Q: What does rVV10 give for NbFeS₅ (niobium iron sulfide) in P2₁/m?
A: The mean atomic volume is 18.5 Å³ per atom.